Calculations on LuAu5 [F-43m] with HSE yield a volume of 19.3 Å^3/atom.
With GGA-PBEsol, we obtain for Cs2La2SSe3 [P3m1] a volume of 33.9 Å^3/atom.
With LDA, we obtain for Ca2IrRhN2 [Pmmm] a volume of 15.1 Å^3/atom.
Calculations on SnSi6C [P-42m] with r²SCAN yield a volume of 18.7 Å^3/atom.
With r2SCAN+D3(BJ), we obtain for BaSbAs [P3m1] a volume of 32.1 Å^3/atom.
Calculations on NbOCl2Br [C2/m] (external pressure of 8 GPa) with HSE06+D3(BJ) yield a volume of 18.9 Å^3/atom.
Calculations on γ-GeSi2N4 with GGA-PBEsol yield a volume of 8.8 Å^3/atom.
With optB88-vdW, we obtain for SnSi3Ge4 [P3m1] (external pressure of 1 GPa) a volume of 23.7 Å^3/atom.
Calculations on TlMgRhI6 [P312] with r2SCAN-L yield a volume of 38.7 Å^3/atom.
With r²SCAN, we obtain for HfZr3 [Pmm2] a volume of 23.2 Å^3/atom.
With r²SCAN, we obtain for Ca2La2AlGa3Si4 [Cm] a volume of 22.3 Å^3/atom.
With r²SCAN, we obtain for HfTaNbAl9 [Fmm2] a volume of 16.1 Å^3/atom.
With OFR2, we obtain for TiAgInSn [Pmmm] a volume of 19.2 Å^3/atom.
With HSE, we obtain for MoPt [Pmma] (-1.6% biaxial strain in the (010) plane) a volume of 14.6 Å^3/atom.
Calculations on YNiB2 [Amm2] (ε_[100] = +0.75%, uniaxial) with r2SCAN+rVV10 yield a volume of 13.6 Å^3/atom.
Calculations on Zr3AgZn2 [P4/mmm] (+1.6% biaxial strain in the (001) plane) with r2SCAN+rVV10 yield a volume of 18.9 Å^3/atom.
With AM05, we obtain for aluminum orthoniobate [I-4m2] a volume of 11.5 Å^3/atom.
With BEEF-vdW, we obtain for LiZrCu4 [F-43m] a volume of 14.5 Å^3/atom.
Calculations on ScInSe3 [P21/m] with rev-vdW-DF2 yield a volume of 27.6 Å^3/atom.
With PET-OMat-S (machine-learned potential), we obtain for LaNiGe [P4/nmm] a volume of 21.0 Å^3/atom.
With GGA-PBEsol, we obtain for Ag2ZnGeSe2S2 [C2] a volume of 22.4 Å^3/atom.
Calculations on Sn2GeSe3 [P3m1] (-0.8% biaxial strain in the (11-20) plane) with GGA-PBEsol yield a volume of 24.4 Å^3/atom.
Calculations on W3Mo [Immm] with r²SCAN yield a volume of 15.8 Å^3/atom.
Calculations on Zr4Nb4Al3Ga [Amm2] with PET-OMAD-S (machine-learned potential) yield a volume of 19.0 Å^3/atom.